W$_{2}$Pt$_{4}$Ni$_{3}$ (C2/m), +2.4% uniaxial strain along [100] | rMS-RPBEl | DOS within ~0.2 eV of E$_{F}$: 0.466 states/eV per atom
CuInSn2O6 (R3), -4.5% uniaxial strain along [0001], other dimensions held | r²SCAN | DOS within ~0.2 eV of E$_{F}$: 0.744 states/eV per atom | total energy per atom referenced to zero strain: 13.83 meV atom⁻¹ | uniaxial normal stress (compression negative): -7.542 GPa
Y3Zn2Ga (P-3m1), +2.4% biaxial strain in the (0001) plane, other dimensions held | HSEsol | DOS within ~0.2 eV of E$_{F}$: 0.614 states/eV per atom | total energy per atom referenced to zero strain: 13.84 meV atom⁻¹ | half-trace of the in-plane stress tensor (compression negative): 3.838 GPa
Hf$_{2}$CoCu$_{3}$Al$_{2}$ (P3m1) | MS-PBEl | DOS within ~0.2 eV of E$_{F}$: 0.518 states/eV per atom
Ti4AuC2As (P-6m2) | vdW-DF2 | DOS within ~0.2 eV of E$_{F}$: 0.771 states/eV per atom
Ir$_{5}$Au (P4/mmm) | HSE | DOS within ~0.2 eV of E$_{F}$: 0.688 states/eV per atom
antimony telluride (R-3m), +0.75% biaxial strain in the (10-10) plane | DFT-LDA | DOS within ~0.2 eV of E$_{F}$: 0.271 states/eV per atom
TiNb5C3 (R3) | DFT-LDA | DOS within ~0.2 eV of E$_{F}$: 0.648 states/eV per atom
FeCo$_{8}$ (I4/mmm), -1% uniaxial strain along [110] | r²SCAN | DOS within ~0.2 eV of E$_{F}$: 0.676 states/eV per atom | electron spin polarization in an energy window around E$_{F}$: -62.66 % | largest local magnetic moment (spin contribution): 2.864 Bohr magnetons
fcc iron (Fm-3m), -0.5% uniaxial strain along [110] | GGA-PBEsol | DOS within ~0.2 eV of E$_{F}$: 1.611 states/eV per atom | mean carrier speed at the Fermi energy: 3.786 10⁵ m/s | electron spin polarization in an energy window around E$_{F}$: -8.04 % | largest local magnetic moment (spin contribution): 0.384 Bohr magnetons | total energy per atom referenced to zero strain: 0.431 meV atom⁻¹ | uniaxial normal stress (compression negative): -2.617 GPa; vs experiment: unstrained Fe (γ (fcc), Fm-3m): ordered moment = 0.7 μB (for Fe, approximate, metastable γ-Fe at low temperature)
Pd$_{6}$In (R-3) | mBEEF | DOS within ~0.2 eV of E$_{F}$: 0.838 states/eV per atom
Fe2CrCSn (P4/mmm), -2% biaxial strain in the (001) plane | rVV10 | DOS within ~0.2 eV of E$_{F}$: 0.875 states/eV per atom | electron spin polarization in an energy window around E$_{F}$: -4.92 % | largest local magnetic moment (spin contribution): 1.067 Bohr magnetons
PdPbI6 (R-3m) | vdW-DF3-opt1 (remark: doubtful: the average over energy may be far from the value at the Fermi level itself, and can even change the other way) | DOS within ~0.2 eV of E$_{F}$: 0.529 states/eV per atom
Mn4Pd3Ni (I4/mmm), on the lattice of Mn4Co3Ni | HSE12s | DOS within ~0.2 eV of E$_{F}$: 0.251 states/eV per atom | electron spin polarization in an energy window around E$_{F}$: -17.32 % | largest local magnetic moment (spin contribution): 4.169 Bohr magnetons
NbSSe (R3m) | r2SCAN+D3(BJ) | DOS within ~0.2 eV of E$_{F}$: 0.934 states/eV per atom
MgAu2Ga (Fm-3m), +2.4% biaxial strain in the (001) plane, other dimensions held | mBEEF | DOS within ~0.2 eV of E$_{F}$: 0.273 states/eV per atom | mean carrier speed at the Fermi energy: 11.74 10⁵ m/s | half-trace of the in-plane stress tensor (compression negative): 3.559 GPa
Zr$_{2}$Al$_{2}$C$_{3}$ (C2/m) | WC | DOS within ~0.2 eV of E$_{F}$: 0.327 states/eV per atom
NpCuSbO (P4/nmm) | r2SCAN+SOC | DOS within ~0.2 eV of E$_{F}$: 0.796 states/eV per atom | largest local magnetic moment (spin contribution): 3.304 Bohr magnetons | maximum magnitude of the site-projected orbital moment: 1.543 Bohr magnetons
MgCa (Pm-3m) | TPSS | DOS within ~0.2 eV of E$_{F}$: 0.898 states/eV per atom
Pt$_{3}$PdCo$_{4}$ (P4mm), no spin | r²SCAN | DOS within ~0.2 eV of E$_{F}$: 2.221 states/eV per atom
ordered Mg$_{0.4}$Hg$_{0.6}$S$_{0.4}$Te$_{0.6}$ (Imm2), at 6 GPa | r²SCAN | DOS within ~0.2 eV of E$_{F}$: 0.277 states/eV per atom
Pt$_{2}$Ni$_{3}$Al$_{5}$ (C2/m), -1.5% biaxial strain in the (001) plane | r2SCAN+SOC | DOS within ~0.2 eV of E$_{F}$: 0.374 states/eV per atom
rock-salt cadmium telluride, +0.75% biaxial strain in the (111) plane | LAK | DOS within ~0.2 eV of E$_{F}$: 0.433 states/eV per atom | mean carrier speed at the Fermi energy: 4.406 10⁵ m/s | total energy per atom referenced to zero strain: 0.709 meV atom⁻¹ | half-trace of the in-plane stress tensor (compression negative): 0.539 GPa
Zn$_{2}$VSe$_{4}$ (I-4), +2.4% biaxial strain in the (001) plane, other dimensions held | r²SCAN | DOS within ~0.2 eV of E$_{F}$: 0.301 states/eV per atom | electron spin polarization in an energy window around E$_{F}$: 100 % | largest local magnetic moment (spin contribution): 1.273 Bohr magnetons | total energy per atom referenced to zero strain: 6.792 meV atom⁻¹ | half-trace of the in-plane stress tensor (compression negative): 1.822 GPa
CaLaAlSn (Amm2), on the lattice of CaLaGaSn | AM05 | DOS within ~0.2 eV of E$_{F}$: 0.586 states/eV per atom | mean carrier speed at the Fermi energy: 2.986 10⁵ m/s
Ti2MoN3 (Immm), at 3 GPa | GGA-PBEsol | DOS within ~0.2 eV of E$_{F}$: 0.444 states/eV per atom
CaPtGa$_{6}$ (P4/mmm), -1% biaxial strain in the (001) plane | vdW-DF-C09 | DOS within ~0.2 eV of E$_{F}$: 0.292 states/eV per atom
tantalum diselenide (R-3m), +1.6% biaxial strain in the (0001) plane | HSE06+D3(BJ) | DOS within ~0.2 eV of E$_{F}$: 0.463 states/eV per atom | mean carrier speed at the Fermi energy: 5.888 10⁵ m/s
W$_{2}$Ru$_{5}$ (R-3m) | vdW-DF2 | DOS within ~0.2 eV of E$_{F}$: 1.151 states/eV per atom
SrAg$_{3}$Al$_{2}$ (P6/mmm), +3% uniaxial strain along [0001] | HSE | DOS within ~0.2 eV of E$_{F}$: 0.355 states/eV per atom | uniaxial normal stress (compression negative): 3.541 GPa
PtCo$_{3}$Al$_{4}$ (P4/mmm) | GGA-PBEsol | DOS within ~0.2 eV of E$_{F}$: 0.340 states/eV per atom | polycrystalline shear modulus in the Voigt-Reuss-Hill approximation: 108.4 GPa | isotropic Young's modulus in the Voigt–Reuss–Hill (VRH) scheme: 274.7 GPa | C11: 358.9 GPa | C12: 88.62 GPa | C13: 152.9 GPa
Fe4IrIn5 (P4/mmm) | PBEsol+SOC (remark: doubtful: the average over energy may be far from the value at the Fermi level itself, and can even change the other way) | DOS within ~0.2 eV of E$_{F}$: 1.071 states/eV per atom